Computed values

Compound & System & Functional & Remark & E$_{segr}$ relative to Ti in the middle of the slab (negative means segregation is preferred) [eV per Ti] \\
\hline
a free-standing (111) film of 6 cation layers cut from polar orthorhombic (Pca21) Hf0.5Zr0.5O2 & polar axis c, Hf and Zr in alternate planes, with 1 × (OH⁻ added on the positive face and H⁺ added on the negative face), doped with 1 Ti for Hf per 45 Å² cell, dopants in the outermost cation layer at the polarization's positive face & LDA on r2SCAN+rVV10 geometries & the same calculation in r2SCAN+rVV10 missed its lab check & -0.376 \\